Q: What does r²SCAN give for the (010) surface of Mg3ZnCd2Te6 (space group Cm) (13.6 Å film)?
A: The E_vac − E_VBM is 5.77 eV.

Task: estimate the GGA-PBE result for the monoclinic TaAlO4(001) surface (space group #12) (18.6-Å-thick slab).
Answer: average distance from each atom to its closest neighbor 1.876 Å, distance between the top and bottom atomic planes of the slab 17.03 Å and shortest interatomic contact 1.806 Å

Task: estimate the MACE-MPA-0 (machine-learned potential) result for S substituting for N in TaZrCN (space group P4/mmm) (1 in 8).
Answer: substitution energy E_sub 1.98 eV

Task: estimate the GGA-PBEsol result for a neutral Ni vacancy in PdNi2 (space group P-3m1) (27-atom cell).
Answer: average outward relaxation of the first-neighbor shell around the defect -0.017 Å and maximum host-atom displacement 0.057 Å

Task: estimate the GGA-PBE result for a (001)-oriented film of Ag (~10 Å thick, outermost Ag replaced by Ni).
Answer: average distance from each atom to its closest neighbor 2.703 Å, thickness d from the bottommost to the topmost atom 7.435 Å and d_NN between a substituted site and the rest of the film 2.646 Å

Task: estimate the GGA-PBE result for the (10-10) surface of Ti2NbCN2 (space group P-3m1) (5.3 Å film).
Answer: work function 3.93 eV

Task: estimate the r²SCAN result for a neutral tungsten vacancy in trigonal WNbS3Te (space group #156) (24-atom supercell, referenced to the pure elements) (remark: doubtful: it includes the strain energy of another functional's geometry).
Answer: E_form 6.08 eV

Q: What does PET-OMat-S (machine-learned potential) give for trigonal Cu8Ag4NiCo3 (space group #156)?
A: The Debye temperature from elastic constants is 316.0 K.

Q: What does DFT-LDA give for a neutral tungsten vacancy in trigonal WN (space group #156) (36-atom supercell)?
A: The density of electronic states g(E) within roughly 0.4 eV on either side of the Fermi level is 0.574 states/eV per atom.

Q: What does PET-OMAD-S (machine-learned potential) give for the (10-10) surface of Hf3CN2 (space group P-3m1) (11.2 Å film)?
A: The surface energy σ is 3.02 J/m².

Task: estimate the GGA-PBEsol result for the monoclinic Ga2BaAs2(010) surface (space group #14) (14.8-Å-thick slab).
Answer: surface energy σ 0.83 J/m²

Task: estimate the DFT-LDA result for the (11-20) surface of MgCdS2 (space group P3m1) (8.2 Å film) (remark: doubtful: it includes the strain energy of another functional's geometry).
Answer: surface energy σ 0.58 J/m²

Q: What does DFT-LDA give for hexagonal Nb2Zr (space group #187)?
A: The density of electronic states g(E) within roughly 0.4 eV on either side of the Fermi level is 1.274 states/eV per atom.

Task: estimate the PET-MAD-S 1.6 (machine-learned potential) result for neutral antisite sulfur on the tungsten sublattice in trigonal TaWS4 (space group #164) (48-atom supercell, referenced to the pure elements) (remark: doubtful: it includes the strain energy of another functional's geometry).
Answer: E_form 6.18 eV

Task: estimate the LAK result for a neutral aluminum vacancy in sapphire (Al2O3) (O-rich environment, 40 atoms per supercell) (remark: doubtful: it includes the strain energy of another functional's geometry).
Answer: E_form 4.29 eV

Task: estimate the GGA-PBE result for a neutral carbon vacancy (site 2 of 2) in monoclinic Si4CGe3 (space group #6) (32-atom supercell, referenced to the pure elements).
Answer: E_form 0.24 eV

Task: estimate the PBEsol+D3 result for orthorhombic In2B2As3P (space group #42).
Answer: calculated band-gap energy 0.00 eV

Q: What does WC give for an isolated sheet of hexagonal BN (space group #187) (number of layers: 3)?
A: The CBM depth below vacuum is 1.47 eV.
When BN (cubic, F-43m) is measured, the electron affinity is -0.3 eV.

Task: estimate the SevenNet-0 (machine-learned potential) result for the orthorhombic NiPtV(010) surface (space group #44) (7.3-Å-thick slab).
Answer: surface energy σ 2.15 J/m²

Q: What does GGA-PBE give for a nitrogen-for-boron substitution (site 3 of 3) in orthorhombic W3NbB4 (space group #38) (sublattice concentration 1/12)?
A: The density of electronic states g(E) within roughly 0.4 eV on either side of the Fermi level is 0.368 states/eV per atom.

Task: estimate the GGA-PBE result for cubic PtTiSi (space group #216) (remark: doubtful).
Answer: ε_s 23.5

Q: What does r2SCAN0 give for In5AlGa2P3Sb5 (space group Pm) (remark: doubtful: it includes the strain energy of another functional's geometry)?
A: The ΔE_mix vs. Pm In5Ga3P3Sb5 and Pm In5Al3P3Sb5 is -4.990 meV/atom.

Task: estimate the r²SCAN result for a neutral nitrogen vacancy in trigonal In3NAsSb (space group #156) (24-atom supercell).
Answer: density of electronic states g(E) within roughly 0.4 eV on either side of the Fermi level 0.254 states/eV per atom

Task: estimate the GGA-PBE result for the L12 PdFe3(111) surface (space group #221) (4.3-Å-thick slab).
Answer: spin polarization ratio near the Fermi energy -76.04 %

Task: estimate the PET-OMat-S (machine-learned potential) result for the (100) surface of TaNiAl2 (space group I-4m2) (3.8 Å film).
Answer: surface energy σ 1.66 J/m²

Task: estimate the r2SCAN+D3(BJ) result for a phosphorus-for-sulfur substitution (site 3 of 3) in trigonal MoTaS3Te (space group #156) (sublattice concentration 1/12).
Answer: cell parameter a 3.345 Å, unit-cell edge length c 12.55 Å, average of the 3 shortest interatomic distances from the doping site 2.457 Å and relative variation of the volume per atom -0.088 %

Q: What does PBE+D3(BJ) give for HfZrBr3Cl3 (space group P31m) (remark: doubtful)?
A: The density of electronic states g(E) within roughly 0.4 eV on either side of the Fermi level is 0.306 states/eV per atom.

Q: What does PW91 give for a neutral Ni vacancy in 1T-NiTe2 (space group P-3m1) (27-atom cell, Ni-rich) (remark: doubtful: it includes the strain energy of another functional's geometry)?
A: The E_form is 0.83 eV.

Task: estimate the MACE-MPA-0 (machine-learned potential) result for tetragonal RuTiBa2O6 (space group #123).
Answer: K_0 162 GPa

Q: What does WC give for the tetragonal Os2LaSi2(100) surface (space group #139) (6.3-Å-thick slab)?
A: The density of electronic states g(E) within roughly 0.2 eV on either side of the Fermi level is 0.863 states/eV per atom.

Q: What does GGA-PBE give for SnSi5Ge2C4 (space group Pm)?
A: The calculated band-gap energy is 0.00 eV.

Q: What does MACE-MPA-0 (machine-learned potential) give for trigonal PdNi (space group #164)?
A: The G_Hill is 62.73 GPa, the Hill-averaged Young's modulus is 167.9 GPa, the elastic constant C11 is 281.3 GPa, the elastic constant C12 is 131.1 GPa, the elastic constant C13 is 110.8 GPa and the elastic constant C33 is 290.5 GPa.